Computed values

crystal & symmetry & case & theory & volume per atom [Å³ per atom] \\
\hline
Mg$_3$NSb & Pm$\bar{3}$m, no. 221 & pressurized to 6 GPa & PBEsol0 & 15.1 \\